Computed values

Compound; Symmetry; Functional; Result
NaHg2O2Br; P6222; r2SCAN; cell volume per atom 21 A^3/atom
InSeI; Pnma; r2SCAN; me* 0.23 m0
CaZnSi2; Cmcm; LDA; "lowest zone-centre optical mode frequency -30 cm⁻¹; maximum zone-center phonon frequency without the nonanalytic correction 483 cm⁻¹"
Y2H2O; P-3m1; r2SCAN; "lowest zone-centre optical mode frequency 138 cm⁻¹; maximum zone-center phonon frequency without the nonanalytic correction 1238 cm⁻¹"
CaICl3; Cm; r2SCAN+rVV10; calculated bandgap 1.7 eV
BaSrIn4P4; P-3m1; HSE06; calculated bandgap 0.8 eV
BaCrO3; P4/mmm; r2SCAN+rVV10; cell volume per atom 12 A^3/atom
SrLuPd; P-62m; r2SCAN; "width of the photon-energy interval showing hyperbolic behaviour 0.00 eV; metric chroma (C*) 13; L* value 77; a* value 0.00; yellowness (b*) 13; smallest eigenvalue of the plasma frequency tensor 2.09 eV"
RbKWO4; C2/m; r2SCAN, of the electrons alone, at long wavelengths; "optical index n 1.600; birefringence 0.017"
LiSc2Al; Fm-3m; r2SCAN; "logarithmic average phonon frequency ω_log 22.9 meV; λ⟨ω²⟩ (r2SCAN) 126 meV²"
Ag2TaNbO6; R3; r2SCAN; ΔHf -2.2 eV per atom
AgHg2AsBr2; I-42d; r2SCAN; net spin moment 0.0 μB per atom